## NbZr5N6 (No. 187)
PBEsol results
volume: 11.5 Å³/atom

## SnRaLiNaSe4 (No. 82), uniaxial strain ε = +2.4% along [001]
r2SCAN results
volume: 29.9 Å³/atom

## SnInAu (No. 131)
r2SCAN results
volume: 24.4 Å³/atom

## Mo3TiC2Ge2 (P3m1)
HSE03 results
volume: 13.1 Å³/atom

## ScLuSe2O6F2 (No. 6)
r2SCAN results
volume: 15.2 Å³/atom

## Ag2KSb (No. 225)
r2SCAN results
volume: 23.6 Å³/atom

## SnLiAs (No. 166), -1% equibiaxial strain in (10-10)
PET-OMAD-S (machine-learned potential) results
volume: 21.6 Å³/atom

## CaCs2I4 (No. 139), +0.8% equibiaxial strain in (001)
r2SCAN results
volume: 52.4 Å³/atom